Computed values

r2SCAN meta-GGA gives Sr2Cu3ZnSb4 (P-4m2) an ε′(633 nm) of 12 and an imaginary relative permittivity (2nk) at 633 nm of 9.9.
r2SCAN meta-GGA predicts that CaLa2Pd4Ga2 (C2/m) has an absorption cross section per unit volume of a small sphere in water from 400 to 700 nm of 25 μm²/μm³ and an absorption cross section per unit volume of a small sphere in water from 700 to 1350 nm of 5.4 μm²/μm³.
r2SCAN meta-GGA predicts that ordered HfGa1.5Al0.5 (Cmmm) has an EFG tensor eigenvalue Vzz for Hf of 7.57 ×10²¹ V/m², a (Vxx − Vyy)/Vzz at the Hf site of 0.30, a Hf quadrupolar coupling constant CQ (absolute value) of 617 MHz, a maximum hafnium nuclear quadrupole resonance (NQR) frequency of 131 MHz, an EFG tensor eigenvalue Vzz for Al of 3.78 ×10²¹ V/m² and a (Vxx − Vyy)/Vzz at the Al site of 0.43.
r2SCAN meta-GGA gives Pb4MgTi2WO12 (I4/mmm) a ΔHf of -2.3 eV per atom.
r2SCAN meta-GGA gives La2AuZn7 (P-4m2) a plasma energy ħω_p of 4.35 eV, a root-mean-square Fermi velocity of 4.21 ×10⁵ m/s, a product of resistivity and mean free path of 12.1 ×10⁻¹⁶ Ω m², a plasma frequency along the direction where it is lowest of 3.57 eV, a largest principal value of ωp of 4.69 eV and a product of resistivity and electron mean free path along the most favourable axis of 10.2 ×10⁻¹⁶ Ω m².
r2SCAN meta-GGA gives BaPdZn6 (P4/mmm) a mean net atomic charge of Ba from Bader analysis of 1.19 e, a mean net atomic charge of Pd from Bader analysis of -0.78 e and a mean net atomic charge of Zn from Bader analysis of -0.07 e.
r2SCAN meta-GGA gives Zn2Ti2SnO7 (Cmc2_1) a Ti quadrupolar coupling constant CQ (absolute value) of 18.6 MHz, a maximum titanium nuclear quadrupole resonance (NQR) frequency of 3.97 MHz, an EFG tensor eigenvalue Vzz for Sn of -16.0 ×10²¹ V/m² and a (Vxx − Vyy)/Vzz at the Sn site of 0.27.
r2SCAN meta-GGA gives Ba2AgAl3Ge4 (P-4m2) an imaginary dielectric function ε2 (interband only) at 3 eV of 18 and an imaginary dielectric function ε2 (interband only) at 5 eV of 6.6.